At the r²SCAN+rVV10 level, the reaction AsH3 → AsH2* + H* (opening one of the surface's Si-Si bonds) on Cl-terminated Si(100)-(2×1), one Cl per surface dimer atom (1.18 nm² supercell) shows a As-Si distance at the transition state (a bond that the reaction forms) of 2.38 Å, a H-Si distance at the transition state (a bond that the reaction forms) of 1.93 Å, a As-H distance at the transition state (a bond that the reaction breaks) of 1.61 Å, a Si-Si distance at the transition state (a bond that the reaction breaks) of 3.08 Å and a lower bound on the transition state's imaginary frequency of 878 cm-1.
At the r²SCAN+rVV10 level, the reaction AsH3(g) → AsH2* + H* (dissociative adsorption; AsH2 goes to the Si atom and H to the Ge atom) at two bonded surface atoms (bare Si and bare Ge) on otherwise hydrogen-terminated Si(110) surface (1.25 nm² surface cell) shows a As-Si distance at the transition state (a bond that the reaction forms) of 2.38 Å, a H-Ge distance at the transition state (a bond that the reaction forms) of 2.05 Å, a As-H distance at the transition state (a bond that the reaction breaks) of 1.69 Å and a lower bound on the transition state's imaginary frequency of 835 cm-1.
At the r²SCAN+rVV10 level, the reaction AsH3(g) → AsH2* + H* (dissociative adsorption) at the two atoms of one dimer (bare Si and bare Si) on clean Si(001)-(2×1) with a single substitutional P in the top layer, at the nearest equivalent site not directly bonded to the reaction site (2.36 nm² surface cell) shows a As-Si distance at the transition state (a bond that the reaction forms) of 2.40 Å, a H-Si distance at the transition state (a bond that the reaction forms) of 2.19 Å, a As-H distance at the transition state (a bond that the reaction breaks) of 1.63 Å and a lower bound on the transition state's imaginary frequency of 829 cm-1.
At the r²SCAN+rVV10 level, the reaction AsH3(g) → AsH2* + H* (dissociative adsorption) at the two atoms of one dimer (bare Si and bare Si) on clean Si(001)-(2×1) with a single substitutional Ga in the top layer, at the nearest equivalent site not directly bonded to the reaction site (2.36 nm² surface cell) shows a As-Si distance at the transition state (a bond that the reaction forms) of 2.41 Å, a H-Si distance at the transition state (a bond that the reaction forms) of 2.18 Å, a As-H distance at the transition state (a bond that the reaction breaks) of 1.62 Å and a lower bound on the transition state's imaginary frequency of 829 cm-1.